DFT results

Within v2-sregTM, the (001) surface of Pt8PdCu2 (C2/m) (11.8 Å film) is found to have a DOS within ~0.2 eV of EF of 1.248 states/eV per atom.
Within GGA-PBEsol, a (0 1 0) slab of Ca-Ni compound Ca2Ni (Pnma, no. 62) (7.9 Å film) is found to have a DOS within ~0.2 eV of EF of 0.844 states/eV per atom.
A (10-10) slab of La-Pd-Ga compound LaPdGa (P-62m, no. 189) (6.2 Å film) was studied in r²SCAN (remark: doubtful), where its DOS within ~0.2 eV of EF equals 0.716 states/eV per atom.
Within BEEF-vdW, a (0 1 0) slab of Ni-Au-Ag-Sn compound Ni2AuAgSn4 (C2/m, no. 12) (8.2 Å film) is found to have a DOS within ~0.2 eV of EF of 0.665 states/eV per atom.
Within GGA-PBEsol, a (11-20) slab of Co-Pd-Ni compound CoPdNi5 (R3m, no. 160) (6.3 Å film) is found to have a DOS within ~0.2 eV of EF of 1.560 states/eV per atom, a spin polarization ratio near the Fermi energy of -76.16 % and a maximum atom-resolved spin moment of 1.935 μ_B.
Within TM, a (1 0 0) slab of Mg-Zn-Al compound MgZn2Al2 (I4/mmm, no. 139) (9.7 Å film) (remark: doubtful) is found to have a DOS within ~0.2 eV of EF of 0.406 states/eV per atom.
A (0 1 0) slab of Hf-Co-Ga compound HfCo6Ga5 (Cmmm, no. 65) (18.3 Å film) was studied in HISS, where its DOS within ~0.2 eV of EF equals 0.225 states/eV per atom, its spin polarization ratio near the Fermi energy equals -12.07 % and its maximum atom-resolved spin moment equals 1.865 μ_B.
Within mBEEF, a (0 0 1) slab of Ru-Rh compound RuRh4 (I4/m, no. 87) (3.8 Å film) is found to have a DOS within ~0.2 eV of EF of 1.986 states/eV per atom.